{"compound": "clean Ru(0001)", "system": "reaction AlMe2(OiPr) → C5H12AlO* + H* (by C-H scission; AlMe2(OiPr) = isopropoxodimethylaluminium), 1.01 nm² cell", "method": "optB88-vdW//r²SCAN+rVV10", "remark": "not checked against measurements", "reaction energy (from the separated reactants to the adsorbed products) [eV]": -2.81}